Computed values

formula, space group, system, method, remark, result
ZrSi2, "Cmcm, orthorhombic", "point defect K_Zr, Δμ_i ≤ 0 and vacancy E_f ≥ 0 as the only bounds on the rich limits, no limits from other compounds", optB86b-vdW on r²SCAN geometries, not checked against measurements, "solution energy of K under Zr-rich conditions, relative to bulk K 4.72 eV; solution energy of K under Si-rich conditions, relative to bulk K 2.71 eV"
CoSi2, "Fm-3m, cubic", "point defect Y_Co, Δμ_i ≤ 0 and vacancy E_f ≥ 0 as the only bounds on the rich limits, no limits from other compounds", PBEsol on r²SCAN geometries, not checked against measurements, "solution energy of Y under Co-rich conditions, relative to bulk Y 4.06 eV; solution energy of Y under Si-rich conditions, relative to bulk Y 2.32 eV"
TiC, "Fm-3m, cubic", "P bound to the C vacancy, C vacancy creation plus P insertion beside 6 Ti, chemical potentials set by P2 gas and pure carbon", r2SCAN, not checked against measurements, energy of solution ΔE_sol (ZPE not included) 0.11 eV; dissolution energy including zero-point vibrational energy 0.17 eV
extra nickel atom in phosphosilicate glass with a 1:8 P-to-Si ratio, -, "charge q = +1, E_F − E_VBM = E_g/2, mean of the per-cell minimum-energy sites", r2SCAN, not checked against measurements; the glass is a bond-switching model, solution energy with bulk nickel as the reference state 1.95 eV; E_sol (ref. free Ni atom) -2.64 eV
Y2Si2O7 with an amorphous structure, -, "one H2O molecule, lowest-energy site in one cell, centered 2.37 Å from the nearest atom of the pristine glass, shortest contact H–O 1.75 Å", r²SCAN on r²SCAN+rVV10 geometries, "not checked against measurements; a learned potential made the glass; for the intact gas, which may also react with the glass", E(host + dissolved gas) − E(host) − E(free gas) -0.87 eV
IrO2, "P42/mnm, tetragonal", "point defect Sc_Ir, Δμ_i ≤ 0 and vacancy E_f ≥ 0 as the only bounds on the rich limits, no limits from other compounds", r2SCAN, not checked against measurements, "solution energy of Sc under Ir-rich conditions, relative to bulk Sc -6.73 eV; solution energy of Sc under O-rich conditions, relative to bulk Sc -9.59 eV"
an extra Au atom in amorphous Si2N2O, -, "charge 0, mean over cells' lowest sites", r2SCAN, not checked against measurements; a learned potential made the glass; charge or spin leaves the guest in some cells, solution energy with bulk gold as the reference state 2.42 eV; E_sol (ref. free Au atom) -1.01 eV
added Ta atom in a-Ru46W28N26, -, "seeded in the largest open-volume sites and relaxed, site-averaged", PBEsol on r²SCAN geometries, not checked against measurements; a learned potential made the glass; the glass settled further at some sites, solution energy with bulk tantalum as the reference state -0.89 eV
RhSi, "Pnma, orthorhombic", point defect Co_Rh, PBEsol on r²SCAN geometries, not checked against measurements, dissolution energy of Co with elemental bulk Co and Rh as reference states 0.76 eV
Pd2Si, "P-62m, hexagonal", "point defect Ir_Pd, lowest-energy inequivalent site", PBEsol on r²SCAN geometries, not checked against measurements, dissolution energy of Ir with elemental bulk Ir and Pd as reference states 0.43 eV
NbSi2, "P6222, hexagonal", "point defect C_i, most favorable site, C 4-fold coordinated to Si, μ_C referenced to CH4 consumed and H2 formed", PBEsol on rescaled r²SCAN geometries, not checked against measurements, energy of solution ΔE_sol (ZPE not included) 4.07 eV; solution energy with zero-point vibrational energy (ZPVE) evaluated at the r2SCAN level 3.50 eV
an extra Bi atom in amorphous La2O3, -, "charge +5, Fermi level at mid-gap, mean over cells' lowest sites", DD-PBE0 on r²SCAN geometries, not checked against measurements; a learned potential made the glass; the glass settled further in some cells; charge or spin leaves the guest in some cells; this method may prefer other sites, E_sol (ref. free Bi atom) 0.70 eV
Mo3Si, Pm-3n, "P trapped at a vacancy of Mo, P next to 6 Mo and 3 Si, including the vacancy's formation, P taken from P2 gas, removed Mo referred to the pure element", r²SCAN+rVV10 on rescaled r²SCAN geometries, not checked against measurements, energy of solution ΔE_sol (ZPE not included) 0.24 eV; solution energy with zero-point vibrational energy (ZPVE) evaluated at the r2SCAN level 0.27 eV
Ta, Im-3m, "interstitial S, most stable site, S next to 6 Ta, S taken from S2 gas", RPBE on rescaled r²SCAN geometries, not checked against measurements, energy of solution ΔE_sol (ZPE not included) -0.49 eV; solution energy with zero-point vibrational energy (ZPVE) evaluated at the r2SCAN level -0.43 eV
WC, "P-6m2, hexagonal", point defect Pd_C, optB86b-vdW on r²SCAN geometries, not checked against measurements, solution energy of Pd relative to bulk Pd and diamond 7.82 eV
added Bi atom in a-Ru72B28, -, "seeded in the largest open-volume sites and relaxed, site-averaged", r2SCAN, not checked against measurements; a learned potential made the glass, solution energy with bulk bismuth as the reference state 2.54 eV
VN, "P-6m2, hexagonal", point defect Ni_i, r2SCAN, not checked against measurements, E_sol(Ni) vs. bulk Ni 7.44 eV
Ti, P63/mmc, Zn on Ti's site, r2SCAN, not checked against measurements, E_sol(Zn) vs. bulk Zn -0.32 eV
WN, Pm-3m, K on W's site, optB86b-vdW on r²SCAN geometries, not checked against measurements, dissolution energy of K with elemental bulk K and W as reference states 7.30 eV
Mo2C, "Pbcn, orthorhombic", point defect Sn_Mo, r2SCAN, not checked against measurements, dissolution energy of Sn with elemental bulk Sn and Mo as reference states 3.04 eV
OsAl, Pm-3m, "Ag on Os's site, rich limits set by the pure elements or spontaneous vacancies, ignoring other compounds", optB86b-vdW on r²SCAN geometries, not checked against measurements, "solution energy of Ag under Os-rich conditions, relative to bulk Ag 0.46 eV; solution energy of Ag under Al-rich conditions, relative to bulk Ag -0.27 eV"
Ru2Al3, "I4/mmm, tetragonal", "point defect Ir_Al, lowest-energy inequivalent site, rich limits bounded by the elemental phases or spontaneous vacancy formation, competing compounds not considered", RPBE on r²SCAN geometries, not checked against measurements, "solution energy of Ir under Ru-rich conditions, relative to bulk Ir 0.73 eV; solution energy of Ir under Al-rich conditions, relative to bulk Ir 1.86 eV"
NbN, P-6m2, interstitial Be, RPBE on r²SCAN geometries, not checked against measurements, E_sol(Be) vs. bulk Be 2.11 eV
Co, Fm-3m, "interstitial Br, ferromagnetic, most stable site, Br taken from HBr with release of H2", PBEsol on rescaled RPBE geometries, "not checked against measurements; the small cell strains the interstitial, raising its energy", energy of solution ΔE_sol (ZPE not included) 6.25 eV; energy of solution E_sol corrected for zero-point vibrations using RPBE frequencies 6.26 eV